Calculated properties

r2SCAN meta-GGA predicts that Ir4Cu2Ga9 (P31m) (no spin) has a crystal density of 10.79 g cm⁻³, a cohesive energy per atom of 4.50 eV per atom and a density of states at the Fermi level of 0.256 per eV per atom.